Computed values

With DFT-r2SCAN, we obtain for the (010) surface of Cs2Bi2V2WO12 [C2/c] an ionization energy of 6.0 eV.